Computed values

compound	symmetry	experimental value	method	remark	magnetic moment per atom [μB/atom]
Sr2NiNbO6	I4/m	-	r²SCAN	the magnetic order is undecided	0.00
HfIrSn	P-62m	-	r²SCAN	-	0.00
InAlO2	R-3m	-	r²SCAN	-	0.00
Na4Mn2O5	Fddd	-	r²SCAN	-	0.00
diaspore (AlO(OH))	-	-	r²SCAN	-	0.00
Ni2O(SO4)	I41/amd	-	r²SCAN+U	-	0.00
CaCu3Sn4O12	Im-3	-	r²SCAN+U	-	0.15
Ga2BiSb	I-42d	-	optB86b-vdW	-	0.00
CoSbS	P213	-	r²SCAN+rVV10	-	0.00
ZnCo2O5	C2/m	-	GGA-PBEsol	-	0.00
Rb2ZrTe3	P21/c	-	r²SCAN+rVV10	-	0.00
Ca2Ni3P4	P-4m2	-	r²SCAN	-	0.00
BaPt2S3	P41212	-	r²SCAN	-	0.00
CsMgBr3	P63/mmc	-	r²SCAN+rVV10	-	0.00
zinc-blende GaBi	F-43m	-	r²SCAN+D4	-	0.00
triclinic NbS3	-	-	r²SCAN+rVV10	-	0.00
Fe4Ni	I4/m	Fe0.8Ni0.2 (alloy): saturation moment per atom 2.22 μB	r²SCAN	-	2.39
Ba3SrN2F2	Cm	-	r²SCAN	-	0.00
Fe5GaGe2	I4/mmm	-	r²SCAN	-	1.68
SiI2Cl	C2/m	-	r²SCAN	-	0.00
CaB4O6F2	P-1	-	r²SCAN+rVV10	-	0.00
CuGeAsSe	R3m	-	HSEsol	-	0.00
Tl2HgSnTe4	I-42m	-	HSE06	-	0.00
CaWO4	P2/c	-	r²SCAN	-	0.00
Li3BiO4	P2/c	-	r²SCAN	-	0.00
MgNiAs2O6	P1	-	r²SCAN+U	-	0.00
C4N4S3	Pbcn	-	r²SCAN+rVV10	-	0.00
GdAuTe2	P3m1	-	r²SCAN	-	0.00
GdAlO3 perovskite	-	-	r²SCAN	-	0.00
Tl3SiTe3	P-1	-	r²SCAN+rVV10	-	0.00
Ag2HgTeBr2	Cmc21	-	r²SCAN	-	0.00
Sc2Mn3Ir	C2/m	-	r²SCAN	the magnetic order is undecided	0.39